cyclo[CH2CHCHCHCHCH] adsorbed on Mo(321); RPBE//rev-vdW-DF2 (remark: the same calculation in rev-vdW-DF2 missed its lab check); formation energy w.r.t. CH4(g) + H2(g): 5.93 eV
O(ads) on Ir(111); optB88-vdW//rev-vdW-DF2 (remark: the same calculation in rev-vdW-DF2 missed its lab check); formation energy w.r.t. H2O(g) + H2(g): 0.40 eV
nitrogen substituting for oxygen in amorphous InGaZnO4 with a low density of 5.53 g/cm³, at an O site originally bonded to Zn at 2.07 Å, In at 2.09 Å, In at 2.15 Å, Zn at 2.17 Å, Fermi level at the conduction band minimum, against ½N2 and ½O2; HISS (remark: a learned potential made the glass; not checked against measurements, and a related check on crystals missed; one site in one model); formation energy in charge state +1: 6.45 eV; formation energy in charge state -1: 3.87 eV
O_ad on acac/Rh(111) with an acac areal density of 1.3 nm⁻², 1.57 nm² cell, acac: acetylacetonate; optB88-vdW//rev-vdW-DF2 (remark: the same calculation in rev-vdW-DF2 missed its lab check on clean surfaces); formation energy w.r.t. H2O(g) + H2(g): 0.15 eV
adsorbed BOC(CH3)(CHC(CH3)(O)) on Ru(10-11); RPBE//rev-vdW-DF2 (remark: the same calculation in rev-vdW-DF2 missed its lab check); formation energy w.r.t. BH3(g) + H2O(g) + CH4(g) + H2(g): 3.85 eV
WO(OH)Cl2 adsorbed on W(110); r2SCAN+rVV10//rev-vdW-DF2 (remark: the same calculation in rev-vdW-DF2 missed its lab check; some starts fell apart, so it may be short-lived); formation energy taking W(s), HCl(g), H2O(g) and H2(g) as the reference states: -5.23 eV
AlCp adsorbed on Al-terminated Al3Ti(110); r2SCAN+rVV10//rev-vdW-DF2 (remark: the same calculation in rev-vdW-DF2 missed its lab check); formation energy (against AlCp(g)): -2.32 eV; reaction energy of formation from solid aluminum, gaseous CH4 and gaseous H2: 5.42 eV